Computed values

When gaseous SiH2(NMe3) (name: dihydrido(trimethylamine)silicon) is calculated with G0W0@ωB97X-D3(BJ)//ωB97X-D3(BJ), the electron binding energy of occupied level 1, numbered downward from the highest with degenerate levels taken together is 7.3 eV, the electron binding energy of occupied level 2, numbered downward from the highest with degenerate levels taken together is 10.6 eV, the electron binding energy of occupied level 3, numbered downward from the highest with degenerate levels taken together is 11.4 eV, the electron binding energy of occupied level 4, numbered downward from the highest with degenerate levels taken together is 13.9 eV, the electron binding energy of occupied level 5, numbered downward from the highest with degenerate levels taken together is 14.2 eV and the electron binding energy of occupied level 6, numbered downward from the highest with degenerate levels taken together is 15.0 eV.
We ran G0W0@ωB97X-D3(BJ)//ωB97X-D3(BJ) on gaseous SeMe(NCO) (name: (isocyanato)(methyl)selenium) and found that its electron binding energy of occupied level 1, numbered downward from the highest with degenerate levels taken together is 8.8 eV, its electron binding energy of occupied level 2, numbered downward from the highest with degenerate levels taken together is 11.1 eV, its electron binding energy of occupied level 3, numbered downward from the highest with degenerate levels taken together is 11.9 eV, its electron binding energy of occupied level 4, numbered downward from the highest with degenerate levels taken together is 13.2 eV, its electron binding energy of occupied level 5, numbered downward from the highest with degenerate levels taken together is 14.8 eV and its electron binding energy of occupied level 6, numbered downward from the highest with degenerate levels taken together is 15.4 eV.
We ran G0W0@ωB97X-D3(BJ)//ωB97X-D3(BJ) on gaseous RhCp(CO)(NMe3) (name: carbonyl(cyclopentadienyl)(trimethylamine)rhodium) (remark: not checked against measurements) and found that its electron binding energy of occupied level 1, numbered downward from the highest with degenerate levels taken together is 6.2 eV, its electron binding energy of occupied level 2, numbered downward from the highest with degenerate levels taken together is 7.1 eV, its electron binding energy of occupied level 3, numbered downward from the highest with degenerate levels taken together is 7.9 eV, its electron binding energy of occupied level 4, numbered downward from the highest with degenerate levels taken together is 8.7 eV, its electron binding energy of occupied level 5, numbered downward from the highest with degenerate levels taken together is 8.8 eV and its electron binding energy of occupied level 6, numbered downward from the highest with degenerate levels taken together is 9.5 eV.
We ran G0W0@ωB97X-D3(BJ)//ωB97X-D3(BJ) on gaseous SiF2(OEt) (name: ethoxodifluorosilicon) (remark: not checked against measurements) and found that its electron binding energy of occupied level 1, numbered downward from the highest with degenerate levels taken together is 9.6 eV, its electron binding energy of occupied level 2, numbered downward from the highest with degenerate levels taken together is 12.0 eV, its electron binding energy of occupied level 3, numbered downward from the highest with degenerate levels taken together is 12.4 eV, its electron binding energy of occupied level 4, numbered downward from the highest with degenerate levels taken together is 12.7 eV, its electron binding energy of occupied level 5, numbered downward from the highest with degenerate levels taken together is 14.0 eV and its electron binding energy of occupied level 6, numbered downward from the highest with degenerate levels taken together is 14.3 eV.
We ran G0W0@ωB97X-D3(BJ)//ωB97X-D3(BJ) on gaseous SiPhF3 (name: trifluoro(phenyl)silane) and found that its electron binding energy of occupied level 1, numbered downward from the highest with degenerate levels taken together is 9.9 eV, its electron binding energy of occupied level 2, numbered downward from the highest with degenerate levels taken together is 12.1 eV, its electron binding energy of occupied level 3, numbered downward from the highest with degenerate levels taken together is 12.8 eV, its electron binding energy of occupied level 4, numbered downward from the highest with degenerate levels taken together is 13.2 eV, its electron binding energy of occupied level 5, numbered downward from the highest with degenerate levels taken together is 14.4 eV and its electron binding energy of occupied level 6, numbered downward from the highest with degenerate levels taken together is 15.4 eV.
We ran G0W0@ωB97X-D3(BJ)//ωB97X-D3(BJ) on gaseous TiOCl (name: chlorooxotitanium) (remark: not checked against measurements) and found that its electron binding energy of occupied level 1, numbered downward from the highest with degenerate levels taken together is 8.6 eV, its electron binding energy of occupied level 2, numbered downward from the highest with degenerate levels taken together is 11.1 eV, its electron binding energy of occupied level 3, numbered downward from the highest with degenerate levels taken together is 11.3 eV, its electron binding energy of occupied level 4, numbered downward from the highest with degenerate levels taken together is 11.6 eV, its electron binding energy of occupied level 5, numbered downward from the highest with degenerate levels taken together is 12.0 eV and its electron binding energy of occupied level 6, numbered downward from the highest with degenerate levels taken together is 12.0 eV.
We ran G0W0@ωB97X-D3(BJ)//ωB97X-D3(BJ) on gaseous Co(MeCp) (name: (methylcyclopentadienyl)cobalt) (remark: not checked against measurements) and found that its electron binding energy of occupied level 1, numbered downward from the highest with degenerate levels taken together is 6.6 eV, its electron binding energy of occupied level 2, numbered downward from the highest with degenerate levels taken together is 7.1 eV, its electron binding energy of occupied level 3, numbered downward from the highest with degenerate levels taken together is 7.6 eV, its electron binding energy of occupied level 4, numbered downward from the highest with degenerate levels taken together is 8.1 eV, its electron binding energy of occupied level 5, numbered downward from the highest with degenerate levels taken together is 8.2 eV and its electron binding energy of occupied level 6, numbered downward from the highest with degenerate levels taken together is 8.5 eV.
When gaseous Cr(CO)4(NH3) (name: amminetetracarbonylchromium) is calculated with G0W0@ωB97X-D3(BJ)//ωB97X-D3(BJ) (remark: not checked against measurements), the electron binding energy of occupied level 1, numbered downward from the highest with degenerate levels taken together is 7.2 eV, the electron binding energy of occupied level 2, numbered downward from the highest with degenerate levels taken together is 7.4 eV, the electron binding energy of occupied level 3, numbered downward from the highest with degenerate levels taken together is 13.3 eV, the electron binding energy of occupied level 4, numbered downward from the highest with degenerate levels taken together is 13.4 eV, the electron binding energy of occupied level 5, numbered downward from the highest with degenerate levels taken together is 13.6 eV and the electron binding energy of occupied level 6, numbered downward from the highest with degenerate levels taken together is 14.4 eV.
We ran G0W0@ωB97X-D3(BJ)//ωB97X-D3(BJ) on gaseous MoSF3 (name: trifluorosulfidomolybdenum) (remark: not checked against measurements) and found that its electron binding energy of occupied level 1, numbered downward from the highest with degenerate levels taken together is 9.0 eV, its electron binding energy of occupied level 2, numbered downward from the highest with degenerate levels taken together is 11.2 eV, its electron binding energy of occupied level 3, numbered downward from the highest with degenerate levels taken together is 11.4 eV, its electron binding energy of occupied level 4, numbered downward from the highest with degenerate levels taken together is 11.8 eV, its electron binding energy of occupied level 5, numbered downward from the highest with degenerate levels taken together is 12.6 eV and its electron binding energy of occupied level 6, numbered downward from the highest with degenerate levels taken together is 15.3 eV.
We ran G0W0@ωB97X-D3(BJ)//ωB97X-D3(BJ) on gaseous In(allyl)Me (name: (allyl)(methyl)indium) (remark: not checked against measurements) and found that its electron binding energy of occupied level 1, numbered downward from the highest with degenerate levels taken together is 6.9 eV, its electron binding energy of occupied level 2, numbered downward from the highest with degenerate levels taken together is 8.1 eV, its electron binding energy of occupied level 3, numbered downward from the highest with degenerate levels taken together is 8.7 eV, its electron binding energy of occupied level 4, numbered downward from the highest with degenerate levels taken together is 10.2 eV, its electron binding energy of occupied level 5, numbered downward from the highest with degenerate levels taken together is 10.6 eV and its electron binding energy of occupied level 6, numbered downward from the highest with degenerate levels taken together is 12.3 eV.
When gaseous SiHF (name: fluorosilylene) is calculated with G0W0@ωB97X-D3(BJ)//ωB97X-D3(BJ), the electron binding energy of occupied level 1, numbered downward from the highest with degenerate levels taken together is 9.8 eV, the electron binding energy of occupied level 2, numbered downward from the highest with degenerate levels taken together is 14.7 eV, the electron binding energy of occupied level 3, numbered downward from the highest with degenerate levels taken together is 16.0 eV, the electron binding energy of occupied level 4, numbered downward from the highest with degenerate levels taken together is 16.3 eV and the electron binding energy of occupied level 5, numbered downward from the highest with degenerate levels taken together is 18.8 eV.
When gaseous GeCl2I (name: dichloroiodogermyl radical) is calculated with G0W0@ωB97X-D3(BJ)//ωB97X-D3(BJ) (remark: not checked against measurements), the electron binding energy of occupied level 1, numbered downward from the highest with degenerate levels taken together is 9.3 eV, the electron binding energy of occupied level 2, numbered downward from the highest with degenerate levels taken together is 10.4 eV, the electron binding energy of occupied level 3, numbered downward from the highest with degenerate levels taken together is 10.7 eV, the electron binding energy of occupied level 4, numbered downward from the highest with degenerate levels taken together is 11.7 eV, the electron binding energy of occupied level 5, numbered downward from the highest with degenerate levels taken together is 12.0 eV and the electron binding energy of occupied level 6, numbered downward from the highest with degenerate levels taken together is 12.2 eV.
We ran G0W0@ωB97X-D3(BJ)//ωB97X-D3(BJ) on gaseous Ru(C2H4)(CO) (name: carbonyl(ethylene)ruthenium) (remark: not checked against measurements; a ground state's spin is unsure) and found that its electron binding energy of occupied level 1, numbered downward from the highest with degenerate levels taken together is 6.9 eV, its electron binding energy of occupied level 2, numbered downward from the highest with degenerate levels taken together is 8.3 eV, its electron binding energy of occupied level 3, numbered downward from the highest with degenerate levels taken together is 8.6 eV, its electron binding energy of occupied level 4, numbered downward from the highest with degenerate levels taken together is 8.7 eV, its electron binding energy of occupied level 5, numbered downward from the highest with degenerate levels taken together is 10.4 eV and its electron binding energy of occupied level 6, numbered downward from the highest with degenerate levels taken together is 12.7 eV.
We ran G0W0@ωB97X-D3(BJ)//ωB97X-D3(BJ) on gaseous RuF2 (name: ruthenium difluoride) (remark: not checked against measurements) and found that its electron binding energy of occupied level 1, numbered downward from the highest with degenerate levels taken together is 10.4 eV, its electron binding energy of occupied level 2, numbered downward from the highest with degenerate levels taken together is 10.5 eV, its electron binding energy of occupied level 3, numbered downward from the highest with degenerate levels taken together is 11.5 eV, its electron binding energy of occupied level 4, numbered downward from the highest with degenerate levels taken together is 12.5 eV, its electron binding energy of occupied level 5, numbered downward from the highest with degenerate levels taken together is 13.4 eV and its electron binding energy of occupied level 6, numbered downward from the highest with degenerate levels taken together is 13.7 eV.
When gaseous Ta(NH2)2 (name: diamidotantalum) is calculated with G0W0@ωB97X-D3(BJ)//ωB97X-D3(BJ) (remark: not checked against measurements), the electron binding energy of occupied level 1, numbered downward from the highest with degenerate levels taken together is 6.2 eV, the electron binding energy of occupied level 2, numbered downward from the highest with degenerate levels taken together is 6.7 eV, the electron binding energy of occupied level 3, numbered downward from the highest with degenerate levels taken together is 7.0 eV, the electron binding energy of occupied level 4, numbered downward from the highest with degenerate levels taken together is 10.0 eV, the electron binding energy of occupied level 5, numbered downward from the highest with degenerate levels taken together is 10.7 eV and the electron binding energy of occupied level 6, numbered downward from the highest with degenerate levels taken together is 13.0 eV.
When gaseous AlMe2(OtBu) (name: (tert-butoxo)dimethylaluminium) is calculated with G0W0@ωB97X-D3(BJ)//ωB97X-D3(BJ), the electron binding energy of occupied level 1, numbered downward from the highest with degenerate levels taken together is 9.8 eV.